Simulation summary

1. the reaction Si2H6* → SiH3SiH2* + H* on Co/Si-terminated CoSi(100) precovered with 3.4 CH2CHCH2 per nm², 1.17 nm² cell: rev-vdW-DF2 (remark: this method missed its lab check on clean surfaces' barriers; the layer rearranges into a higher form than its reference, and a lower one may exist; an adsorbed state may be short-lived; it may split as it lands) forward barrier E$_{a}$,fwd, referenced to the adsorbed reactant 0.09 eV
2. BH$_{3}$* decomposition to BH$_{2}$* and H* on the (10$\bar{1}$5) face of ruthenium carrying 1.8 acetylacetonate groups per square nanometer, 1.69 nm² cell, acac: acetylacetonate: harmonic transition-state theory on RPBE//rev-vdW-DF2 (remark: the barrier may be too high, as the path starts above the reactants' lowest state) decadic logarithm of the forward rate coefficient in s⁻¹ at 200 °C 8.8, decadic logarithm of the forward rate coefficient in s⁻¹ at 300 °C 9.6, decadic logarithm of the forward rate coefficient in s⁻¹ at 400 °C 10.2, log10 of the reverse reaction rate per site in s⁻¹ at unit coverages and 300 °C 5.2
3. alpha-quartz SiO2 (space group P3221), Re on Si's site, charge 0, spin 1/2, about C2 symmetry, nucleus: Si with 4 O at 1.60 to 1.63 Å, 3.13 Å from the atom with the most spin, mean of 2 alike: DD-PBE0 on HSE06 geometries (remark: the isotropic part lacks core polarization) A$_{iso}$(²⁹Si) -3.08 MHz, ²⁹Si anisotropic HFCC A$_{aniso}$ (A∥ = A$_{iso}$ + 2A_aniso) -0.77 MHz
4. the reaction Mo((CH3)3CN)2(N(CH3)2)2* → Mo((CH3)3CN)2(CH3NCH2)(N(CH3)2)* + H* on Mo(321) precovered with 7.8 O per nm², 1.67 nm² cell: harmonic transition-state theory on RPBE//rev-vdW-DF2 (remark: the layer rearranges into a higher form than its reference, and a lower one may exist; it may split as it lands; may be too fast, as any rise to the separated fragments isn't counted; the reactant is unbound in this method, so this means little) decadic logarithm of the forward rate coefficient in s⁻¹ at 200 °C 4.6, decadic logarithm of the forward rate coefficient in s⁻¹ at 300 °C 6.1, decadic logarithm of the forward rate coefficient in s⁻¹ at 400 °C 7.2
5. OH/H-terminated AlN(10$\bar{1}$0) (one OH per surface Al, one H per surface N), etch step *Al + *OH + HI(g) → *Al-I + H2O(g) (HI turning OH into H2O), computational cell spanning 0.93 nm² in the surface plane: r2SCAN+rVV10 (remark: the surface is metastable, as it has a lower form) zero-point vibrational energy (ZPVE) correction to the reaction energy, with reactants and products at infinite separation 0.06 eV
6. dissociation of adsorbed SiBr$_{3}$CH$_{3}$ into adsorbed SiBr$_{3}$ and CH$_{3}$ on Si-terminated ZrSi$_{2}$(021) (lattice parameters c < a < b): harmonic transition-state theory on r2SCAN+rVV10//rev-vdW-DF2 (remark: the same calculation in rev-vdW-DF2 missed its lab check on barriers; only an estimate, as no saddle converged; further bonds break past the saddle) decadic logarithm of the forward rate coefficient in s⁻¹ at 200 °C -0.6, decadic logarithm of the forward rate coefficient in s⁻¹ at 300 °C 1.7, decadic logarithm of the forward rate coefficient in s⁻¹ at 400 °C 3.3, log10 of the reverse reaction rate per site in s⁻¹ at unit coverages and 300 °C -9.9, log10 of the reactive sticking coefficient at 300 °C -11.1
7. HCN(ads) → CH(ads) + N(ads) on Ti$_{5}$Si$_{3}$(0001) with mixed Si/Ti termination: harmonic transition-state theory on optB88-vdW//rev-vdW-DF2 (remark: the same calculation in rev-vdW-DF2 missed its lab check on barriers; the program warned about an electronic state) decadic logarithm of the forward rate coefficient in s⁻¹ at 200 °C -2.2, decadic logarithm of the forward rate coefficient in s⁻¹ at 300 °C 0.5, decadic logarithm of the forward rate coefficient in s⁻¹ at 400 °C 2.4, log10 of the reactive sticking coefficient at 300 °C 0.0
8. perovskite BaZrO3 with 1 Y for Zr and 1 F for O in 8 formula units, lowest arrangement found, stress-free, space group Cm: r2SCAN+rVV10 (remark: not checked against measurements) average bond length d$_{av}$ of Ba 2.939 Å, d$_{min}$ of Ba bonds 2.711 Å, effective co-ordination number of barium 11.1, greatest distance of any Ba atom from its ideal site 0.09 Å, average bond length d$_{av}$ of Zr 2.102 Å, d$_{min}$ of Zr bonds 1.951 Å
9. HfO$_{2}$ (polar orthorhombic, No. 29) doped with La and V on 6.25% and 6.25% of the cation sites respectively, cell and ions relaxed to zero stress, single Hf$_{28}$La$_{2}$V$_{2}$O$_{64}$ SQS cell: r2SCAN meta-GGA (remark: not checked against measurements) lattice constant a 5.314 Å, b-axis lattice constant 5.058 Å, c-axis lattice parameter 5.099 Å
10. non-crystalline In-Ga oxide of metal composition In:Ga = 1:2, In atom (bonded to 6 O at 2.15 to 2.28 Å), melt-quench model no. 4, without defects: HSE06 on r2SCAN geometries (remark: such values missed their lab check, which had only other elements; a learned potential made the glass) quadrupole coupling constant C_Q of ¹¹⁵In -114 MHz
11. O vacancy close to the Si(001)/Al$_{2}$O$_{3}$ interface, 0.5 Å into the amorphous Al2O3 from interface 2, the lower (001) face of Si against Al2O3, at a site bonded to 1 Al + 1 Si, Fermi level at the VBM of Si, against O2 molecules: HISS (remark: one site in one model; includes a wider rearrangement of the stack; not converged with the cell's size; a lower structure may be missing; not checked against measurements) ΔE$_{f}$, charge state +2 5.29 eV
12. an extra Rh atom in amorphous As2Se3, charge +3, Fermi level at mid-gap, mean over cells' lowest sites: r2SCAN+rVV10 on r2SCAN geometries (remark: not checked against measurements; a learned potential made the glass; the guest binds to a flaw of the glass in some cells) incorporation energy with respect to bulk Rh 1.00 eV, solution energy relative to a free Rh atom -4.78 eV
13. Si$_{0.5}$Ge$_{0.5}$(100) bearing OH at the Si end and H at the Ge end of each dimer, zigzagging along the dimer row, band of the antisymmetric C-H stretch of CH3 bonded to Si (6 modes per cell) at the reacting site after the step O-H* + SiMe3(NMe2) → O-SiMe3* + HNMe2, cell covering 1.2 square nanometres: DFT (PBEsol) (remark: one random arrangement of the alloy; the product may have lower forms) average bond length for the stretching mode 1.104 Å
14. V_Ga near the SiO$_{2}$/GaN(1$\bar{1}$00) interface, in GaN, 6.3 Å from interface 1, bonded to 4 N atoms: HSE06 hybrid DFT (remark: one site in one model; the defect moves or rebonds away from this site; this method missed its lab check) thermodynamic charge-state transition energy (+3/0) measured from the valence band top of amorphous SiO$_{2}$ 1.76 eV, thermodynamic transition level (+3/0), energy below the conduction band minimum of amorphous SiO$_{2}$ 5.72 eV
15. W (space group Pm-3n), A15 structure, in shear on (001) along [110], other stresses relaxed: r2SCAN meta-GGA (remark: the structure may change to another form before the highest stress; past the first instability in r2SCAN) stiffness of the softest long-wavelength acoustic mode at a shear strain of 38.5% 13.0 GPa
16. monoclinic ZrO$_{2}$, complex formed by a substitutional carbon impurity at the oxygen site and a substitutional titanium impurity at the zirconium site, charge -2, on the O site with 4 Zr at 2.15 to 2.27 Å, atom: O with 2 Zr at 2.01 to 2.09 Å and 1 Ti at 2.30 Å, 2.3 Å from the defect: r2SCAN ΔSCF (remark: such values missed their lab check) O 1s BE shift referenced to the same crystallographic site in the pristine host -0.88 eV, O 1s core-level binding energy shift relative to the average over O sites in the perfect crystal -1.11 eV, initial-state term of ΔE$_{B}$(O 1s) (defective minus perfect crystal, same site) -0.74 eV, ΔE$_{B}$(O 1s) due to final-state effects (vs. the same site in the pristine host) -0.14 eV